First-principles data

Si(CH3)2 adsorbed on Al-terminated θ-CuAl2(001) by optB88-vdW//rev-vdW-DF2 (remark: the same calculation in rev-vdW-DF2 missed its lab check) -> E_f [CH4(g)/SiH4(g)/H2(g) reference] 0.00 eV
Be-doped monoclinic Hf0.5Zr0.5O2 (P21/c) with Be on 3.12% of cation sites and charge-compensating vacancies on 1.56% of O sites, epitaxially strained to the (111) plane of the polar phase at -2% biaxial strain, in its own lowest-energy orientation, single Zr16Hf15BeO63 SQS by r²SCAN+rVV10 (remark: not checked against measurements; the monoclinic phase is strongly distorted) -> mean static k value at fixed strain 22.0, εzz(0) at fixed strain, z along the film normal, long axis ≈55° and twofold axis ≈55° from z, z within its acute angle 21.9, mean electronic dielectric constant 4.68, smallest principal component of the clamped static dielectric tensor 16.3, intermediate principal value of the clamped static dielectric tensor 21.6, largest principal low-frequency dielectric constant, clamped (fixed strain) 28.1
one Au atom on free-standing monolayer 1H-MoTe2 with O in place of one Te of the upper face by HSE06+rVV10 on r²SCAN+rVV10 geometries (remark: not checked against measurements) -> through-layer migration barrier for an atom landing on the upper face, relative to its landing site 1.29 eV, out-of-plane diffusion barrier across the sheet from the bottom side, from the landing site 1.36 eV
Ir(C2H4)* → Ir* + C2H4* on the Ir(111) surface by rev-vdW-DF2 -> d(Ir–C) at the transition state for the bond being cleaved 2.36 angstrom, imaginary frequency of the transition state (magnitude, rigid slab) 79 cm⁻¹, net QTAIM charge on the adsorbate in the transition state -0.05 e, zero-point energy correction to the forward activation energy -0.04 eV